RPBE gives Al on Mo's site paired with one Mo vacancy in Al8Mo3 (space group C2/m) (cell with β = 101°) (remark: the same calculation in r2SCAN missed its lab check on diffusion in compounds; a lower path may exist; uses lower magnetic states in which it wasn't relaxed; the path runs obliquely to this direction) a migration barrier along c of 5.14 eV, an activation energy for diffusion along c (formation + migration), stoichiometric crystal at 300 °C of 8.32 eV and an activation energy for c-axis migration, measured from the lowest-lying metastable configuration on the path of 4.56 eV.
r2SCAN gives diffusion of the Si vacancy along the (103)[010] symmetric tilt grain boundary in C11b MoSi2 (remark: not checked against measurements) a barrier height for diffusive migration along [010] of 1.03 eV, a barrier height for diffusive migration along [-301] of 1.83 eV, a migration barrier along the easiest direction, referenced to bulk of 0.45 eV and a migration barrier in the easiest direction minus the bulk's, plus the segregation energy of -1.58 eV.
RPBE on r2SCAN geometries gives Zn diffusion by exchange with a vacancy in TiN (space group #225) (replacing nitrogen, with a nitrogen-site vacancy as its partner) (remark: not checked against measurements; activation energies built on it missed their lab check) a barrier to long-range 3D migration of 2.47 eV and an E_saddle,max (solute hops) − E_min (solute–vacancy pair) of 1.96 eV.
optB86b-vdW on r2SCAN geometries gives Zn diffusion by exchange with a vacancy in TiSi2 (space group #70) (Si-site substitutional–vacancy pair, vacancy also on the Si site, a shortest and c longest axis) (remark: not checked against measurements; activation energies built on it missed their lab check) a migration energy in the (001) plane of 0.81 eV, an upper bound on the migration barrier for three-dimensional diffusion of 0.81 eV and an E_saddle,max (solute hops) − E_min (solute–vacancy pair) of 0.76 eV.
r2SCAN predicts that Ge_i migration in c-In2O3 (path: the lowest for long-range travel, charge +2) (remark: not checked against measurements) has a diffusion energy barrier of 0.95 eV.
RPBE on r2SCAN geometries predicts that Co migration by the vacancy mechanism in MoP (space group P-6m2) (on Mo's site, paired with a vacancy of Mo) (remark: not checked against measurements; activation energies built on it missed their lab check) has a migration energy in the (001) plane of 3.61 eV, an upper bound on the migration barrier for three-dimensional diffusion of 4.46 eV and an E_saddle,max (solute hops) − E_min (solute–vacancy pair) of 1.19 eV.
r2SCAN predicts that Cu_i migration in WSi2 (space group #139) (remark: not checked against measurements) has a migration energy in the (001) plane of 3.18 eV and an upper bound on the migration barrier for three-dimensional diffusion of 4.04 eV.
PBEsol gives diffusion of the O vacancy in bulk rock-salt MgO (defect charge state 0) (remark: not checked against measurements; not relaxed in its magnetic state) an energy barrier for migration of 4.25 eV.
r2SCAN gives Cu diffusion by exchange with a vacancy in MoC (space group #187) (replacing molybdenum, with a molybdenum-site vacancy as its partner) (remark: not checked against measurements; activation energies built on it missed their lab check) a migration energy in the (001) plane of 2.69 eV, an upper bound on the migration barrier for three-dimensional diffusion of 3.48 eV and an E_saddle,max (solute hops) − E_min (solute–vacancy pair) of 1.54 eV.
DD-PBE0 predicts that diffusion of the pair of substitutional Ge and a vacancy on Si sites along the Σ19 (331)[1-10] symmetric tilt grain boundary in diamond-cubic Si (defect charge state 0) (remark: not checked against measurements; not relaxed in its magnetic state; its electronic state is unsure) has a barrier height for diffusive migration along [1-10] of 1.42 eV, a barrier height for diffusive migration along [11-6] of 1.92 eV, a migration barrier along the easiest direction, referenced to bulk of 0.85 eV and a migration barrier in the easiest direction minus the bulk's, plus the segregation energy of -0.14 eV.
PBEsol predicts that diffusion of the Si vacancy along the coincidence interface of B20 CoSi(001) with Ru(0001) (matched at 5:15 surface cells, rotated by 11.6°, Ru strained by 2.5% and -1.4%) (remark: the same calculation in r2SCAN missed its lab check; an idealized interface; not relaxed in its magnetic state; the interface was relaxed in a higher electronic state) has a barrier height for diffusive migration along [100] of 1.50 eV, a barrier height for diffusive migration along [010] of 1.50 eV, a migration barrier along the easiest direction, referenced to bulk of 0.47 eV and a migration barrier in the easiest direction minus the bulk's, plus the segregation energy of -0.39 eV.
PBEsol predicts that diffusion of the interstitial O in bulk CsCl-type NiAl (remark: not checked against measurements) has an energy barrier for migration of 0.15 eV.
optB86b-vdW on r2SCAN geometries predicts that Ir migration by the vacancy mechanism in Ir (space group Fm-3m) (self-diffusion) (remark: not checked against measurements) has a barrier to long-range 3D migration of 2.56 eV.
HSE06 on r2SCAN geometries gives Co diffusion by exchange with a vacancy in Nb2N (space group #162) (replacing niobium, with a niobium-site vacancy as its partner) (remark: not checked against measurements; a lower path may be missing; a hybrid on so coarse a k-mesh is unreliable in a metal; activation energies built on it missed their lab check) a migration energy in the (001) plane of 3.03 eV.
RPBE predicts that diffusion of self-interstitial Ir in the plane of the Σ3 (112)/[1-10] symmetric tilt GB in IrAl (CsCl prototype) (remark: not checked against measurements) has a barrier height for diffusive migration along [1-10] of 1.00 eV, a barrier height for diffusive migration along [11-1] of 1.29 eV, a migration barrier along the easiest direction, referenced to bulk of 0.43 eV and a migration barrier in the easiest direction minus the bulk's, plus the segregation energy of -2.13 eV.
PBEsol gives a missing aluminum atom at the C15 Al2La(100) surface terminated by lanthanum (unreconstructed, termination with the lowest surface energy) (remark: the same calculation in r2SCAN missed its lab check on pure metals' adatoms; its lowest form is La vacancy plus La on Al's site; this ideal face wouldn't be stable in equilibrium) a migration barrier Em along the faster of two orthogonal in-plane axes of 0.88 eV, an activation energy of diffusion, formation plus migration (along the faster of two perpendicular surface axes, stoichiometric crystal at 300 °C) of 1.27 eV, a migration barrier counted from the lowest metastable state on its path (along the faster of two perpendicular surface axes) of 0.57 eV, a barrier height for defect migration along the slower of two perpendicular surface axes of 1.88 eV, an activation energy of diffusion, formation plus migration (along the slower of two perpendicular surface axes, stoichiometric crystal at 300 °C) of 2.27 eV and a migration barrier counted from the lowest metastable state on its path (along the slower of two perpendicular surface axes) of 1.57 eV.
PBEsol predicts that the Co vacancy on Si-terminated fluorite CoSi2(111) (unreconstructed, termination with the lowest surface energy) (remark: the same calculation in r2SCAN missed its lab check on pure metals' adatoms; the saddle point is unconfirmed; this ideal face wouldn't be stable in equilibrium) has a migration energy Em of 1.35 eV.
HSE06 on r2SCAN geometries gives Al diffusion by exchange with a vacancy in TaC (space group #225) (replacing tantalum, with a tantalum-site vacancy as its partner) (remark: not checked against measurements; a hybrid on so coarse a k-mesh is unreliable in a metal; activation energies built on it missed their lab check) a barrier to long-range 3D migration of 5.17 eV.
PBEsol predicts that the Al adatom on a D0_22-structured Al3V(001) slab terminated by Al atoms (unreconstructed, termination with the lowest surface energy) (remark: the same calculation in r2SCAN missed its lab check on pure metals' adatoms; this ideal face wouldn't be stable in equilibrium) has a migration energy Em of 0.79 eV.
r2SCAN+rVV10 gives diffusion of the Al vacancy in bulk θ-CuAl2 (remark: the same calculation in r2SCAN missed its lab check) an energy barrier for migration of 0.56 eV.
RPBE on r2SCAN geometries gives Al diffusion by exchange with a vacancy in Mo2C (space group #60) (replacing molybdenum, paired with a molybdenum vacancy, with a < c < b) (remark: not checked against measurements; activation energies built on it missed their lab check) an energy barrier for migration parallel to [101] of 2.57 eV, an upper-bound migration barrier for diffusion in the (010) plane of 2.67 eV, an upper bound on the migration barrier for three-dimensional diffusion of 2.67 eV and an E_saddle,max (solute hops) − E_min (solute–vacancy pair) of 2.36 eV.
HSE06 gives Na migration by the interstitial mechanism in rutile SnO2 (space group P42/mnm) (path: the lowest for long-range travel along one line, charge +1) (remark: not checked against measurements) a diffusion energy barrier of 0.24 eV, a volume of migration, defined as +∂Em/∂p of 1.0 Å3, a biaxial strain sensitivity of the activation energy for migration, (001) plane, tension positive of -28 meV/% and a change in migration barrier per unit tensile strain, uniaxial stress along [100] of -6 meV/%.
HSE06 gives diffusion of the O vacancy along the (-111) twin boundary in monoclinic HfO2 (charge +2) (remark: not checked against measurements; no finite-size charge correction; the two grains differ in potential) a barrier height for diffusive migration along [101] of 0.91 eV, a migration energy in the plane, orthogonal to [101] of 1.09 eV and a migration barrier along the easiest direction, referenced to bulk of 0.07 eV.
RPBE on r2SCAN geometries gives Co diffusion by exchange with a vacancy in Mo2N (space group #141) (replacing molybdenum, with a molybdenum-site vacancy as its partner) (remark: not checked against measurements; the host's order may not be its lowest; the perfect host can distort, which makes this less sure; the ideal crystal is unstable in this method; a lower path may be missing; activation energies built on it missed their lab check) a barrier to long-range 3D migration of 2.40 eV and an E_saddle,max (solute hops) − E_min (solute–vacancy pair) of 1.05 eV.
r2SCAN gives Ru diffusion by exchange with a vacancy in ZrB2 (space group #191) (replacing zirconium, with a zirconium-site vacancy as its partner) (remark: not checked against measurements; an upper bound; activation energies built on it missed their lab check) a migration energy in the (001) plane of 5.02 eV, an upper bound on the migration barrier for three-dimensional diffusion of 7.47 eV and an E_saddle,max (solute hops) − E_min (solute–vacancy pair) of 3.63 eV.
RPBE gives the Rh adatom on fcc Rh(331) (in a larger cell of 180 sites, ideal cut) (remark: the same calculation in r2SCAN missed its lab check) an Em∥, migration barrier in the [-110] direction of 0.57 eV.
PBEsol predicts that Cu migration by the vacancy mechanism in Ta (space group Im-3m) (path: the lowest for long-range travel, on Ta's site, paired with a vacancy of Ta) has a diffusion energy barrier of 1.05 eV.
r2SCAN predicts that an extra Al atom adsorbed on the terminating Al/Ru layer of Os2Al3-type Ru2Al3(110) (non-reconstructed surface) (remark: this method missed its lab check on pure metals' adatoms; this ideal face wouldn't be stable in equilibrium; uses lower magnetic states in which it wasn't relaxed) has an Em∥, migration barrier in the [-110] direction of 1.09 eV.
RPBE predicts that a copper vacancy on the (110) face of fcc copper (ideal unreconstructed surface, larger cell, N_sites = 160) (remark: the same calculation in r2SCAN missed its lab check on pure metals' adatoms) has an Em∥, migration barrier in the [-110] direction of 0.54 eV and an activation energy for migration across [-110] of 0.73 eV.
PBEsol on r2SCAN geometries gives Mo_i migration in Ti2AlN (space group #194) (remark: not checked against measurements) a migration energy in the (001) plane of 0.36 eV and a solution energy at the highest saddle point, relative to bulk Mo of 3.81 eV.
PBEsol predicts that In_i migration in hexagonal La2O3 (path: the lowest for long-range travel within one plane, charge +1) (remark: not checked against measurements) has a diffusion energy barrier of 0.98 eV.
r2SCAN gives Cl migration by the interstitial mechanism in zinc-blende GaAs (space group F-43m) (path: the lowest for long-range travel, charge +1) a diffusion energy barrier of 1.17 eV.